r2SCAN+rVV10 gives NaCl-type gadolinium bismuthide an unsigned on-site spin magnetic moment (Gd, w/ SOC) of 7.08 μB.